Calculated properties

formula & space group & case & theory & remark & highest Γ-point phonon frequency [1/cm] \\
\hline
Ba₂AuCu & Fm3̄m, No. 225 & - & vdW-DF-cx & without LO-TO splitting & 103 \\
ZrAuCu₄ & F4̄3m, No. 216 & - & r2SCAN meta-GGA & without LO-TO splitting & 328 \\
Mg₃Sc₂Ru & P4/mmm, No. 123 & - & DFT (PBEsol) & without LO-TO splitting & 292 \\
Zr₃MnO & Pm3̄m, No. 221 & - & PBEsol+U & doubtful; without LO-TO splitting & 513 \\
BaPdSiGe2 & I4mm & +1% biaxial strain in the (100) plane & DFT (PBEsol) & without LO-TO splitting & 277 \\
TiCrRu5Ir & Amm2 & at 4 GPa & r2SCAN meta-GGA & without LO-TO splitting & 249 \\
BaLaAu₂As₂ & P3̄m1, No. 164 & - & PET-OMat-S (machine-learned potential) & without LO-TO splitting & 158 \\
tricobalt nitride (Co₃N) & P6₃22, No. 182 & - & MACE-MPA-0 (machine-learned potential) & without LO-TO splitting & 430 \\